formula	space group	system	method	remark	result
SiCl4* dissociation into SiCl3* and Cl* on the Si-terminated (112) surface of tetragonal MoSi2 with 7.3 preadsorbed N atoms per nm²	-	1.24 nm² cell	r²SCAN+rVV10//rev-vdW-DF2	the same calculation in rev-vdW-DF2 missed its lab check on clean surfaces' barriers; the surface itself rearranges; the layer rearranges into a lower form than its reference; the layer has a lower arrangement that the search missed; may include a further rebuilding of the surface	E_a,rev (from separately adsorbed products) 1.81 eV
rutile TiO2 with 1 Ge for Ti in 8 formula units	-	(110) film clamped to the lattice of IrO2, space group Cm, the ideal rutile cell's axes a ≤ b, single domain at 0 K and fixed strain	DFT (LDA)	the same calculation in r2SCAN+rVV10 missed its lab check; for one orientation of the dopants; the cell is polar, so this may be a frozen ferroelectric's response; undoped rutile TiO2 comes out much too soft	directionally averaged static relative permittivity ε_r 129; static k value in the film thickness direction 108; static relative permittivity along the a axis 119; static ε_r along b 119; zero-frequency relative permittivity for E ∥ c 149
vacancy-compensated Al-doped Pca2₁ ZrO2, Al on 6.25% of cation sites and vacancies on 1.56% of O sites	-	(111) film at +1% biaxial strain, one quasi-random Zr30Al2O63 cell, uniform polarization reversal with oxygen crossing the cation planes, through Pbcm	r²SCAN+rVV10	-	transition-state cell volume normalised by the number of cation sites 33.38 Å³; computed electronic band gap (at the transition state) 3.8 eV
dissociative electron ionisation of isolated CHF2CN (products: CHF2, CN⁺, 2 e⁻)	-	parent molecule: difluoroacetonitrile	CCSD(T)//ωB97X-D3(BJ)	-	thermochemical threshold at 0 K 18.78 eV
F on O's site in amorphous InGaZnO4 of low density (5.24 g/cm³)	-	at an O site originally bonded to Ga at 1.87 Å, In at 2.11 Å, In at 2.15 Å	HSE06 (relaxed in HSE06)	a learned potential made the glass; not checked against measurements; one site in one model	incorporation energy of ½F2 into the O vacancy (initial charge 0, final charge +1, Fermi energy at the CBM, negative if exothermic) -3.70 eV; incorporation energy of ½F2 into the O vacancy (initial charge +2, final charge +1, Fermi energy at the CBM, negative if exothermic) -4.44 eV
Ta(CH3)3Cl2(ads) → Ta(CH2)(CH3)2Cl2(ads) + H(ads) on ε-TaN(10-11) (N termination)	-	-	RPBE//rev-vdW-DF2	it probably has a faster way to split	activation energy from the adsorbed reactant 0.41 eV; apparent activation barrier, referenced to the gas-phase reactant -1.13 eV
amorphous Ga-Zn-O with Ga:Zn = 2:1	-	O atom (neighbours Ga at 1.84 Å (which has 4 O), Ga at 1.84 Å (3 O), Zn at 1.96 Å (4 O); 2.39 Å from the defect) at an O vacancy holding one H (charge -1; as H on metal; the missing O was bonded to 3 Ga; nearest metals Ga at 1.8 Å, Ga at 2.4 Å, Ga at 2.5 Å, Ga at 2.6 Å and Zn at 3.0 Å)	r²SCAN ΔSCF	not checked against measurements; a learned potential made the glass; metals trap two of the electrons, and in HSE06 such forms are almost never as stable as charge +1; without the cell's charged background, about 0.2 eV higher per unit of positive charge	E_B(O 1s) − ⟨E_B(O 1s, defect-free film)⟩ -0.49 eV
zinc-blende boron monophosphide	-	Si interstitial (Si_i), neutral, 1e20 defects/cm³	HSE06 (partly with r²SCAN force constants) + T-matrix and Boltzmann transport	the same calculation in r2SCAN missed its lab check; from a small supercell, whose images affect the defect strongly	κ_lat at 300 K with defect-induced IFC changes alone (defect mass set to zero) 207 W/mK
amorphous In-Ga-Zn-O (In:Ga:Zn = 2:2:1)	-	O atom (of a hydroxyl; neighbours In at 2.22 Å (which has 5 O), In at 2.28 Å (6 O), In at 2.42 Å (5 O); H at 0.973 Å; 0.97 Å from the defect) at interstitial H (charge +1; as a hydroxyl; nearest metals In at 2.6 Å, In at 2.8 Å, In at 2.9 Å, In at 3.0 Å and Ga at 3.1 Å)	DFT (r2SCAN)	such values missed their lab check; a learned potential made the glass	C_Q(¹⁷O) -5.66 MHz; η_Q 0.52
gas-phase dissociative electron attachment e⁻ + Zr(OEt)3 → Zr(OEt)2⁻ + OEt	-	-	PBE0-D3(BJ)//ωB97X-D3(BJ)	not checked against measurements; a structure keeps a stray imaginary mode	thermochemical threshold at 0 K 4.47 eV
C	Fd-3m	interstitial Mn	r²SCAN with HSE06 band edges	a lower state may be missing; less sure for a partly filled d or f shell; the host's gap may be too narrow	ε(+/0) − E_v 1.92 eV; E_c − ε(+/0) 3.38 eV; ε(0/-) − E_v 3.49 eV; E_c − ε(0/-) 1.81 eV
beta-Ga2O3	C2/m	vacancy of Ga next to interstitial H, charge -2, on the Ga site with 4 O at 1.84 to 1.87 Å, the Ga site with 4 O at 1.84 to 1.87 Å and the Ga site with 4 O at 1.84 to 1.87 Å, atom: O with 1 H at 0.97 Å and 2 Ga at 1.94 Å, 1.0 Å from the defect	r²SCAN ΔSCF	such values missed their lab check	O 1s binding energy shift with respect to the corresponding site in the pristine bulk 0.64 eV; O 1s core-level binding energy shift relative to the average over O sites in the perfect crystal 0.42 eV; initial-state contribution to the O 1s core-level shift relative to the same site in the perfect crystal -0.01 eV; final-state relaxation contribution to the O 1s BE shift from the perfect-lattice value at the same site 0.65 eV
ligand-exchange pathway from Ga(C2H5)3 + Al(CH3)3 to Ga(C2H5)2(CH3) + Al(C2H5)(CH3)2 in the gas phase	-	-	collision-limit rate theory on r²SCAN-D4//ωB97X-D3(BJ)	not checked against measurements; no saddle was found, and the real rate may be far lower	common logarithm of an upper bound on the second-order rate coefficient in cm³ molecule⁻¹ s⁻¹ at 100 °C in the infinite-pressure limit -9.5; common logarithm of an upper bound on the second-order rate coefficient in cm³ molecule⁻¹ s⁻¹ at 200 °C in the infinite-pressure limit -9.5; common logarithm of an upper bound on the second-order rate coefficient in cm³ molecule⁻¹ s⁻¹ at 300 °C in the infinite-pressure limit -9.4; common logarithm of an upper bound on the second-order rate coefficient in cm³ molecule⁻¹ s⁻¹ at 400 °C in the infinite-pressure limit -9.4
single W atom on S-deficient freestanding monolayer 1T-PtS2, one S atom removed from the top surface	-	-	rev-vdW-DF2 on r²SCAN+rVV10 geometries	not checked against measurements; a trap on the path costs more to leave; from below, a trap on the path costs more to leave; assumes that the spin changes freely	E_a for penetration of the sheet from above, from the landing site 2.63 eV; penetration barrier from below, relative to the landing site 0.56 eV
(201)/[010] STGB in C11b WSi2	-	-	r²SCAN + Landauer transport	this method missed its lab check on pure metals' clean boundaries; a lower structure may exist; sensitive to the cell, as the crystal has few channels; may not be converged	specific resistance (resistance × area) 5.93 fΩ m²; mean electron reflectance 44.8 %; Landauer conductance per unit area 0.07552 ×10¹⁵ S/m²
gaseous BH2F	-	name: fluoroborane	ωB97M-V without VV10//ωB97X-D3(BJ)	not checked against measurements	mean static electronic polarisability 2.53 Å³
regular Si-N bond near the interface of Si2N2O on Si(001)	-	2.2 Å into the amorphous Si2N2O from interface 1, total charge 0, reaction: Si-N + HF → Si-F + H-N	HISS	one path at one site in one model; the bonds that change differ from those named; may include a change elsewhere in the stack; more than one step, with one saddle converged; not checked against measurements	forward activation energy 0.57 eV; reverse activation energy 2.59 eV
the reaction acac* + HCOOH* → Hacac* + HCOO* on Ru(10-15)	-	Hacac: acetylacetone (enol), acac: acetylacetonate	harmonic transition-state theory on rev-vdW-DF2	this method missed its lab check on barriers; the barrier may be too low, as DFT didn't follow the whole path	log10 of the site-normalized forward rate constant in s⁻¹ at unit coverages, 200 °C 10.0; log10 of the site-normalized forward rate constant in s⁻¹ at unit coverages, 300 °C 10.4; log10 of the site-normalized forward rate constant in s⁻¹ at unit coverages, 400 °C 10.7; 300 °C reverse rate constant per site at unit coverages, log10(k/s⁻¹) 5.0
polar orthorhombic (space group No. 29) Hf0.5Zr0.5O2 co-substituted with Al (6.25% of cation sites) and Gd (6.25% of cation sites) plus compensating O-site vacancies (3.12% of O sites)	-	stress-free, one quasi-random Hf14Zr14Al2Gd2O62 cell	r²SCAN+rVV10	-	Born effective charge Z* of Al (average) 3.38 e; Born effective charge Z* of Hf (average) 5.17 e; Born effective charge Z* of Zr (average) 5.27 e; Born effective charge Z* of Gd (average) 4.06 e; Born effective charge Z* of O (average) -2.60 e
an isolated pair of neutral Ti and Ru atoms	-	lowest electronic state found, classical scattering by the repulsive part of the potential, by centre-of-mass energy	scalar-relativistic ωB97M-V	not checked against measurements	momentum transfer cross-section σ_mt at a collision energy of 100 eV 3.55 Å²; momentum transfer cross-section σ_mt at a collision energy of 300 eV 2.34 Å²; momentum transfer cross-section σ_mt at a collision energy of 1000 eV 1.34 Å²; momentum transfer cross-section σ_mt at a collision energy of 3000 eV 0.684 Å²
Mo/B/Mo sandwich with bcc (110) leads and an B coverage of 12.5 atoms/nm²	-	listed from the bottom up, close-packed rows parallel	DFT (r2SCAN)	an idealized interface	average Bader charge per B atom in the interlayer -0.85 e; nearest-neighbor B-Mo distance (shortest) 2.21 Å
[Pd(OH)5(H2O)]- (solvent: water)	-	octahedral, singlet	ωB97M-V/SMD//B3LYP-D4 with no outer waters	-	HOMO energy -9.921 eV; LUMO energy level (E_LUMO, potentially a diffuse state) -0.458 eV; ΔG_solv (implicit solvent) -343.5 kJ/mol; electric dipole moment μ (centre-of-mass origin) 5.24 D
two-atom system of uncharged Xe and Ba in free space	-	lowest electronic state found, spin-unrestricted	scalar-relativistic CCSD(T)	unlike r2SCAN's	net number of unpaired spins at a separation of 0.9 Å 2
clean NiSi(010) surface (indexed in Pnma with b as the shortest axis)	-	surface Ni atom (bonded to 5 Si, and to Zr of the adsorbate; 1.3 Å below the adsorbate-free surface's top heavy atom) beside intact adsorbed ZrCl4, coverage 0.89 per nm²	r²SCAN ΔSCF on r²SCAN+rVV10 geometries	its lab check passed, but had no case like this; the thin slab distorts; the surface is metastable, as it has a lower form; its calibration, in a metal, may not carry over; a bond of the surface opens	Ni 2p3/2 core-electron binding energy (CEBE) from E_F on a scale anchored to one measured line 853.27 eV
wurtzite AlN with Mg on 8.33% of the cation sites and Ti on 8.33% of the cation sites	-	(0001) film at -1% biaxial strain, one quasi-random Al40Mg4Ti4N48 cell, single domain	DFT (LDA)	not checked against measurements	C11 373 GPa; C12 159 GPa; C13 123 GPa; C33 326 GPa; C44 101 GPa
yttrium-doped wurtzite Al0.67Sc0.33N (8.33% of cation sites)	-	(0001) film at +2% biaxial strain, one quasi-random Al28Sc16Y4N48 cell	r²SCAN+rVV10	-	mean Bader net atomic charge on aluminum 2.49 e; mean Bader net atomic charge on scandium 1.89 e; mean Bader net atomic charge on yttrium 1.97 e; mean Bader net atomic charge on nitrogen -2.24 e
amorphous In-Ga-Zn-O (In:Ga:Zn = 1:1:4)	-	In atom (bonded to 6 O at 2.11 to 2.40 Å), defect-free, quenched sample 3	r²SCAN with semicore states	such values missed their lab check, which had only other elements; a learned potential made the glass	C_Q(¹¹⁵In) 257 MHz
aluminium nitride	-	N self-interstitial (N_i), charge +1, spin 1, about Cs symmetry, nucleus: Al with 4 N at 1.84 to 1.90 Å, 1.9 Å from the atom with the most spin	hybrid DFT (HSE06)	-	²⁷Al quadrupolar coupling constant 13.0 MHz; quadrupolar asymmetry parameter η_Q 0.40; spin density integrated over the atom's Voronoi cell 0.028 electrons; s-orbital spin population in the atom's PAW sphere 0.005 electrons; p-projected spin magnetization within the atom's PAW sphere 0.013 electrons; atomic d spin population ρ_d (PAW sphere) 0.010 electrons
second transition state in the aqueous cleavage of the Ti-N bond of Ti(OH)3-NHTi(OH)3 (a cluster model of the oxidised surface of a nitride of Ti) by oxalic acid	-	3 further explicit waters, etchant at 1 mol/L, a path on which the metal first binds the new group; at this point: Ti-O forms	B3LYP-D4/C-PCM	-	interatomic distance r(Ti-N) for the bond to the departing group 2.130 Å; magnitude of the imaginary vibrational frequency 61 cm⁻¹; internuclear distance of the nascent Ti–O bond 3.167 Å; angle of the bond being formed to the leaving-group bond 90 deg
a-SiO2 (4.1 OH/nm²)	-	reaction O-H* + Ru(dmpd)2 → O-Ru(dmpd)* + Hdmpd (Ru(dmpd)2 = bis(2,4-dimethylpentadienyl)ruthenium) at a full inhibitor layer of acetic acid (bound by AcOH + OH* → C2H3O2* + H2O; 3.4 per nm²), 1.45 nm² cell, gas at 10 Pa	transition-state theory on HSE06-D3(BJ)//r²SCAN+rVV10	not checked against measurements; from a constrained structure, not a true saddle; one patch of a glass that a learned potential made; the slab has a lower form; with estimated vibrations	Arrhenius activation energy E_a with the adsorbed state as initial state, T = 250 °C 1.81 eV; log10 of the first-order rate constant for reaction of the adsorbed species, in s⁻¹, at 250 °C -3.9; log10 of the back-reaction rate constant in s⁻¹ at 250 °C 7.1; log10 of the reaction probability per surface collision at 250 °C -16.1
amorphous In-Ga-Zn oxide (In:Ga:Zn = 1:1:2)	-	O atom (bonded to 1 In and 2 Zn; 2.87 Å from the defect) at an O vacancy (charge 0; the missing O was bonded to 2 In and 2 Zn; nearest metals Zn at 1.7 Å, In at 1.8 Å, In at 2.5 Å, Zn at 2.6 Å and Zn at 3.5 Å)	DFT (r2SCAN)	such values missed their lab check; a learned potential made the glass	C_Q(¹⁷O) 4.78 MHz; η_Q 0.20
a 6-layer stack of MoSe2 in AbA BcB CaC AbA BcB CaC stacking	-	sites lettered from the bottom, anions in capitals	rev-vdW-DF2	not checked against measurements	out-of-plane distance between the interfacial atomic planes of layers 1 and 2 from the bottom 3.153 Å; out-of-plane distance between the interfacial atomic planes of layers 2 and 3 from the bottom 3.155 Å; out-of-plane distance between the interfacial atomic planes of layers 3 and 4 from the bottom 3.156 Å; out-of-plane distance between the interfacial atomic planes of layers 4 and 5 from the bottom 3.155 Å; out-of-plane distance between the interfacial atomic planes of layers 5 and 6 from the bottom 3.154 Å